Computed values

- Zr₄C₃P (Pm3̄m, #221): DFT-LDA density of states within about 0.4 eV of the Fermi level 0.242 states/eV per atom, shear modulus (Hill average) 146.8 GPa, Young's modulus (Hill average) 358.3 GPa, highest zone-centre vibration of the computed cell 515.4 cm⁻¹, energy of mixing from ZrC and ZrP in the Fm-3m structure 203.3 meV/atom, Poisson's ratio (Hill average) 0.220
- Ba₂CuO₂Se (P4/mmm, #123): DFT-LDA (remark: doubtful) density of states within about 0.4 eV of the Fermi level 0.418 states/eV per atom
- In₃Al₃As₃N₂Sb (Cm, #8): GGA-PBEsol density of states within about 0.4 eV of the Fermi level 0.092 states/eV per atom
- AgAl (Pmma, #51): DFT-LDA density of states within about 0.4 eV of the Fermi level 0.209 states/eV per atom
- KNaN₂Cl (C2/m, #12): DFT-LDA density of states within about 0.4 eV of the Fermi level 0.457 states/eV per atom
- AlIn₂P₃ (P6₃22, #182): SCAN density of states within about 0.4 eV of the Fermi level 0.307 states/eV per atom
- ZrCuSn (P6̄m2, #187): TM density of states within about 0.4 eV of the Fermi level 0.415 states/eV per atom
- Ni3Sn-type MoRh₃: HSE density of states within about 0.4 eV of the Fermi level 0.609 states/eV per atom, highest zone-centre vibration of the computed cell 238.3 cm⁻¹
- ordered Hf₀.₇₅Ti₀.₂₅TaGe (I4mm, #107): r²SCAN density of states within about 0.4 eV of the Fermi level 0.412 states/eV per atom, highest zone-centre vibration of the computed cell 250.4 cm⁻¹, energy of mixing from HfTaGe and TiTaGe in the P4/nmm structure 8.250 meV/atom
- Ta₂WSnSe₈ (P3m1, #156): rVV10 density of states within about 0.4 eV of the Fermi level 0.523 states/eV per atom
- CdPbGeO4 (Pmc21), +1.6% biaxial strain in the (100) plane, other dimensions held: LAK density of states within about 0.4 eV of the Fermi level 0.111 states/eV per atom
- PtSi₂ (Fm3̄m, #225): TPSS density of states within about 0.4 eV of the Fermi level 0.322 states/eV per atom
- WTiMo2Te8 (Pmm2), at 0.5 GPa: DFT-LDA density of states within about 0.4 eV of the Fermi level 0.477 states/eV per atom
- ordered Sr₂In₀.₅Ga₂.₅Si (Imm2, #44): GAM density of states within about 0.4 eV of the Fermi level 0.503 states/eV per atom
- Ba2P (I4/mmm): r²SCAN (remark: doubtful) density of states within about 0.4 eV of the Fermi level 0.464 states/eV per atom
- V (Im-3m): WC density of states within about 0.4 eV of the Fermi level 1.649 states/eV per atom
- Ta₃AlC₂ (P6₃/mmc, #194), +1.5% uniaxial strain along [1-100]: AM05 density of states within about 0.4 eV of the Fermi level 0.209 states/eV per atom
- PtPd2Ga (Fmmm): r²SCAN density of states within about 0.4 eV of the Fermi level 0.538 states/eV per atom
- TaNbCSe₂ (C2/m, #12): HSE06+D3(BJ) density of states within about 0.4 eV of the Fermi level 0.170 states/eV per atom, energy of mixing from Nb2CSe2 and Ta2CSe2 in the R-3m structure -2.501 meV/atom
- Hf2PTe2 (C2/m): r2SCAN+D3(BJ) density of states within about 0.4 eV of the Fermi level 0.295 states/eV per atom
- Ti2PbO2 (I4/mmm): HSE (remark: doubtful: the cell isn't fully relaxed) density of states within about 0.4 eV of the Fermi level 0.162 states/eV per atom, spin polarisation near the Fermi level 31.50 %, largest spin moment on one atom 0.734 μB
- Mo3Al2GaSb3 (Fmm2): GGA-PBEsol density of states within about 0.4 eV of the Fermi level 0.204 states/eV per atom, shear modulus (Hill average) 121.9 GPa, Young's modulus (Hill average) 289.9 GPa, highest zone-centre vibration of the computed cell 332.2 cm⁻¹, energy of mixing from MoAlSb and MoGaSb in the I4mm structure 1.598 meV/atom, Poisson's ratio (Hill average) 0.189
- AuGeSb (P2₁3, #198): BLYP (remark: doubtful) density of states within about 0.4 eV of the Fermi level 0.383 states/eV per atom
- ordered TiS₁.₅Se₀.₅ (P3̄m1, #164): r2SCAN+D3(BJ) density of states within about 0.4 eV of the Fermi level 0.192 states/eV per atom
- Sr₂CuO₂Se (P4/mmm, #123): r²SCAN density of states within about 0.4 eV of the Fermi level 0.239 states/eV per atom, highest zone-centre vibration of the computed cell 535.4 cm⁻¹
- ordered Mg₂.₅Cd₀.₅Ir₂Ag (I4/mmm, #139): HSE density of states within about 0.4 eV of the Fermi level 0.249 states/eV per atom, energy of mixing from Mg3Ir2Ag and Cd3Ir2Ag in the P4/mmm structure 18.75 meV/atom
- CaIn₂SiGe (C2/m, #12): GGA-PBEsol density of states within about 0.4 eV of the Fermi level 0.176 states/eV per atom, shear modulus (Hill average) 27.82 GPa, Young's modulus (Hill average) 70.74 GPa, highest zone-centre vibration of the computed cell 286.3 cm⁻¹, energy of mixing from CaIn2Ge2 and CaIn2Si2 in the P-3m1 structure 0.703 meV/atom, Poisson's ratio (Hill average) 0.272
- Ga₄Al₂Sb₅As (C222, #21): HISS density of states within about 0.4 eV of the Fermi level 0.294 states/eV per atom
- WMo2Co2 (I4mm): r2SCAN+rVV10 density of states within about 0.4 eV of the Fermi level 0.600 states/eV per atom, spin polarisation near the Fermi level -36.21 %, largest spin moment on one atom 1.304 μB
- PdPt₇Si₄ (I4̄2m, #121): r²SCAN density of states within about 0.4 eV of the Fermi level 0.265 states/eV per atom, highest zone-centre vibration of the computed cell 431.6 cm⁻¹, energy of mixing from Pt2Si and Pd2Si in the I4/mmm structure -5.819 meV/atom
- Pt3Al (I4/mcm): BEEF-vdW density of states within about 0.4 eV of the Fermi level 0.553 states/eV per atom
- Gd₃ZrO (P4̄m2, #115): r2SCAN+SOC density of states within about 0.4 eV of the Fermi level 0.890 states/eV per atom, largest spin moment on one atom 6.930 μB, largest orbital moment on one atom, in size 0.014 μB